Calculated properties

[LAK on r²SCAN geometries] amorphous Ga-Zn-O with Ga:Zn = 1:5, Zn atom (bonded to 5 O; 2.63 Å from the defect) at interstitial H (charge -1; as a hydroxyl; nearest metals Zn at 2.4 Å, Zn at 2.5 Å, Zn at 2.6 Å, Zn at 2.6 Å and Zn at 2.8 Å) (remark: such values missed their lab check; a learned potential made the glass; it may ionize in a larger cell; metals trap two of the electrons, and in HSE06 such forms are almost never as stable as charge +1; includes a lasting rearrangement of the glass): C_Q (e²qQ/h) of ⁶⁷Zn = 13.9 MHz
[r²SCAN] amorphous In-Zn-O with In:Zn = 1:3, Zn atom (bonded to 4 O; 2.90 Å from the defect) at interstitial H (charge -1; as a hydroxyl; nearest metals Zn at 2.4 Å, Zn at 2.9 Å, In at 2.9 Å, Zn at 2.9 Å and In at 3.0 Å) (remark: such values missed their lab check; a learned potential made the glass; it may ionize in a larger cell; metals trap two of the electrons, and in HSE06 such forms are almost never as stable as charge +1; includes a lasting rearrangement of the glass): C_Q (e²qQ/h) of ⁶⁷Zn = 18.2 MHz, asymmetry parameter η of the electric field gradient tensor = 0.63
[r²SCAN] amorphous multicomponent oxide with In, Ga and Zn cations in a mole ratio of 1:3:6, Zn atom (bonded to 4 O; 3.43 Å from the defect) at an O vacancy holding one H (charge -1; as H on metal; the missing O was bonded to 2 Ga and 1 Zn; nearest metals Ga at 1.7 Å, Zn at 1.9 Å, Ga at 2.5 Å, Zn at 3.2 Å and Ga at 3.3 Å) (remark: such values missed their lab check; a learned potential made the glass; it may ionize in a larger cell; metals trap two of the electrons, and in HSE06 such forms are almost never as stable as charge +1; the sign means little, as η is near 1): C_Q (e²qQ/h) of ⁶⁷Zn = -34.1 MHz, asymmetry parameter η of the electric field gradient tensor = 0.96
[r²SCAN] amorphous multicomponent oxide with In, Ga and Zn cations in a mole ratio of 1:2:1, Zn atom (bonded to 4 O; 2.95 Å from the defect) at interstitial H (charge -1; as H on metal; nearest metals Ga at 1.6 Å, Zn at 2.1 Å, In at 2.8 Å, Zn at 3.0 Å and Zn at 3.2 Å) (remark: such values missed their lab check; a learned potential made the glass; usually not the lowest form at this charge): C_Q (e²qQ/h) of ⁶⁷Zn = 14.9 MHz, asymmetry parameter η of the electric field gradient tensor = 0.34